First-principles data

[r2SCAN] N diffusion in bulk hcp Ru (remark: this method missed its lab check): relative energy of substitutional N, referenced to the most stable N state there = 1.59 eV, energy of interstitial N above the most favourable N configuration there = 0.00 eV